First-principles data

| Compound | Space group | Functional | Density [g/cm³] | Energy above competing phases [meV/atom] | Cohesive energy [eV/atom] |
|---|---|---|---|---|---|
| silver scandium chloride (Ag2ScCl7) | P-1 | r2SCAN+rVV10 | 3.41 | 57 | 3.27 |